Calculated properties

The reaction Hhfac → hfac* + H* (by O-H scission, opening one of the surface's Si-N bonds; Hhfac = hexafluoroacetylacetone (enol)) on a-Si<sub>3</sub>N<sub>4</sub> surface bearing 4.3 NH<sub>2</sub> groups and 4.3 NH groups per nm² (1.16 nm² surface unit cell) was studied in r2SCAN+rVV10 (remark: not checked against measurements; its edge-sharing tetrahedra may be unusually reactive; one patch of a glass that a learned potential made; the slab has a lower form), where its adsorbed-product state energy with respect to the isolated reactants equals -0.87 eV.
Within RPBE//r2SCAN+rVV10, the reaction La(CH3COO)2* + F* → La vacancy + LaF(CH3COO)2(g) at a top La atom (originally bonded to 9 F) on LaF<sub>3</sub>(0001) surface (surface unit cell of 1.33 nm²) (remark: not checked against measurements) is found to have a ΔE<sub>des</sub> of the etch product of 2.13 eV.
The reaction Hf(NMe2)4 → HfC8H24N4(H)* (in which the surface's O-H bond parts, with what it took from the surface in brackets; Hf(NMe2)4 = tetrakis(dimethylamido)hafnium) at a full inhibitor layer of hexanethiol (bound by HexSH + OH* → C6H13S* + H2O; 4.2 per nm²), less one molecule per cell, on amorphous HfO2 with 6.7 OH per nm² (1.19 nm² cell, gas at 10 Pa) was studied in transition-state theory on r2SCAN+rVV10 (remark: not checked against measurements; from a constrained structure, not a true saddle; one patch of a glass that a learned potential made; the reference layer relaxed to a lower form; the top may be a constrained point on the way into the layer; with estimated vibrations), where its Arrhenius activation energy of the reaction from the adsorbed state at 250 °C equals 0.44 eV, its log₁₀ of the Arrhenius prefactor for the surface reaction starting from the adsorbed state, in s⁻¹, at 250 °C equals 12.1, its log10[k(250 °C)/s⁻¹] for the adsorbed precursor state reacting equals 7.9, its lg(k<sub>rev</sub>/s⁻¹), T = 250 °C equals 11.1 and its log10 of the gross forward rate per site in s⁻¹ at 250 °C, not corrected for the reverse reaction equals -0.7.
A Zn atom (neighbours O at 2.04, 2.12, 2.24 and 2.25 Å; H at 1.64 Å; nearest metal Ga at 2.92 Å; 1.64 Å from the defect) at interstitial H (charge -1; as H on metal; nearest metals Zn at 1.6 Å, Ga at 2.0 Å, Zn at 3.0 Å, Zn at 3.1 Å and In at 3.2 Å) in low-density a-InGaZnO<sub>4</sub> (ρ = 5.53 g/cm³) was studied in r2SCAN (remark: such values missed their lab check; a learned potential made the glass; usually not the lowest form at this charge), where its C_Q(⁶⁷Zn) equals -22.8 MHz and its asymmetry η<sub>Q</sub> of the quadrupole coupling tensor equals 0.31.